Simulation summary

According to r2SCAN, Mo1 N7 Ta6 in No. 144 has a volume of 11 Å3/atom.